Computed values

1. wurtzite AlN, v_N–Be_Al complex, charge +2, Cs symmetry: r²SCAN mean distance from Be to 3 N neighbours (for the defect's Be, 72-site cell, one k-point) 1.704 Å, net spin moment 0 μB